Simulation summary

r2SCAN meta-GGA run on orthorhombic BaCuScSe3 (Cmcm) finished: elastic shear modulus = 32 GPa, elastic modulus (E) = 80 GPa
r2SCAN meta-GGA run on Sr2Ag3In (Cm) finished: unscreened plasma frequency ω_p from the r²SCAN functional = 3.36 eV, ρ(300 K) for 8 nm × 8 nm wire from r2SCAN = 38.1 μΩ cm, phonon-limited resistivity at 77 K from the Ziman formula (r2SCAN) = 9.71 μΩ cm, Drude transport lifetime τ_tr at room temperature = 9.8 fs, temperature coefficient of resistivity (TCR) due to electron-phonon scattering at room temperature, calculated with r2SCAN = 0.341 % per K, ratio of the largest to the smallest principal resistivity calculated with r2SCAN = 2.33
r²SCAN+DMFT at 600 K with a fixed double counting, paramagnetic, with an assumed rate for phonons run on monoclinic FeCo4Ga (C2/m) finished: electrical resistivity at 600 K from dynamical mean-field theory = 105 μΩ cm, Seebeck coefficient S at T = 600 K from dynamical mean-field theory = -5.4 uV/K
HSE06 hybrid DFT run on triclinic CdGe2O5 (P-1) finished: computed smallest direct gap = 3.86 eV, computed energy gap including spin-orbit interaction = 3.69 eV
r2SCAN meta-GGA run on perovskite YRuO3 finished: net magnetization = 0.0 Bohr magnetons per atom
r²SCAN+U run on NaTlO2 (R-3m), no spin finished: E_form = -1.3 eV/atom
r2SCAN meta-GGA run on orthorhombic Y6Al3O (Cmc2_1) finished: compression modulus = 59 GPa
HSE06+D3 run on trigonal Bi4SnS7 (P-3m1) finished: computed smallest direct gap = 0.95 eV, volumetric mass density = 6.65 g cm⁻³, E_hull (compound itself excluded from the hull) = 57 meV per atom
r²SCAN+rVV10 run on Ba3SrCa2W2O12 (P1) finished: E_form = -3.1 eV/atom
r2SCAN meta-GGA run on rhombohedral K2CaP2O6 (R-3m) finished: net magnetization = 0.0 Bohr magnetons per atom
r2SCAN meta-GGA run on Sc3Ir2 (P-3m1) finished: elastic shear modulus = 43 GPa, elastic modulus (E) = 115 GPa
r2SCAN meta-GGA run on orthorhombic Ti3W2MoB4 (Amm2) finished: volumetric mass density = 9.56 g cm⁻³, E_hull (compound itself excluded from the hull) = 41 meV per atom, cohesion energy = 6.72 eV/atom, electronic DOS g(E_F) = 0.32 per eV per atom
r²SCAN+rVV10 run on CdZnSeS (R3m) finished: elastic shear modulus = 21 GPa, elastic modulus (E) = 58 GPa
Boltzmann equation in r²SCAN run on Cu2InAlSeS3 (P1) finished: proportion of κ_L due to wave-like phonon tunnelling at room temperature (Boltzmann equation, r2SCAN) = 1.81 %, κ_L,max/κ_L,min at room temperature (r2SCAN, BTE) = 1.11, r2SCAN BTE phonon thermal conductivity κ_ph in the direction of poorest heat conduction at room temperature = 5.38 W/mK, average relative linewidth ⟨Γ/ω⟩ at room temperature from the r2SCAN phonon Boltzmann equation = 3.44 %, r²SCAN-calculated mean κ_ph at room temperature = 5.64 W/mK
HSE06+D3 run on tetragonal Na6WN4 (P4_2/nmc) finished: net magnetization = 0.0 Bohr magnetons per atom
r²SCAN+rVV10 run on orthorhombic Li2GeTe3 (112) (Cmc2_1) finished: E_surf = 0.4 J/m2